Simulation summary

Calculations on RbNa2Nb3O9 (Pmc21) with HSE yield a theoretical band gap of 3.51 eV.

Calculations on BeP2O6 (Cc) with r2SCAN+rVV10 yield a theoretical band gap of 6.63 eV.

Calculations on GeSi2O6 (P21) with r²SCAN yield a theoretical band gap of 4.80 eV.

With HSE, we obtain for SrHgBi (P63mc) a theoretical band gap of 0.00 eV.

Calculations on KBH4 (P42/nmc) with HSE yield a theoretical band gap of 7.36 eV.

With G0W0 with spin-orbit coupling, we obtain for SnIF (P3m1) a theoretical band gap of 2.84 eV.

With an optimally tuned hybrid with spin-orbit coupling, we obtain for MgGaI3 (R-3) a theoretical band gap of 3.78 eV.

Calculations on K2NiS2 (Ibam) with HSE yield a theoretical band gap of 2.46 eV.

Calculations on TlAlO2 (Fd-3m) with HSE yield a theoretical band gap of 3.44 eV.

Calculations on SiP2OF2 (P-1) with HSE yield a theoretical band gap of 1.42 eV.

Calculations on AsTeCl (C2/m) with HSE yield a theoretical band gap of 0.63 eV.

With DD-r2SCANH with spin-orbit coupling, we obtain for defect chalcopyrite Hg2SnSe4 (I-4) a theoretical band gap of 1.06 eV.

With HSE, we obtain for KBa(N3)2F (I4/mcm) a theoretical band gap of 4.29 eV.

With HSE06+D3, we obtain for Zn2BeH2F4 (C2) a theoretical band gap of 6.07 eV.

In the lab, SnSe2 (P-3m1) shows a band gap of 1.0 eV. Calculations on 1T-SnSe2 (P-3m1) with DD-r2SCANH with spin-orbit coupling yield a theoretical band gap of 1.36 eV.

Measurements on Li2ZnGeS4 (β, monoclinic, Pc) find a band gap of 3.49 eV. Calculations on Li2ZnGeS4 (Pmn21) with HSE yield a theoretical band gap of 3.42 eV.

With G0W0 with spin-orbit coupling, we obtain for ZnHCl (P212121) a theoretical band gap of 7.00 eV.

Calculations on RbCuZrTe3 (Cmc21) with HSE yield a theoretical band gap of 0.71 eV.

With HSE, we obtain for Tl2PbP4O12 (I-4) a theoretical band gap of 5.36 eV.

With r2SCAN+rVV10, we obtain for SrIrPH (P-6m2) a theoretical band gap of 0.00 eV.

Calculations on SrPtAs2 (Cmcm) with r2SCAN+rVV10 yield a theoretical band gap of 0.00 eV.

With HSE, we obtain for Mg(BF4)2 (P1) a theoretical band gap of 10.70 eV.

Calculations on RbAcO2 (P63/mmc) with HSE yield a theoretical band gap of 4.20 eV.

Calculations on delafossite CuAlO2 (R-3m) with HSE yield a theoretical band gap of 3.48 eV.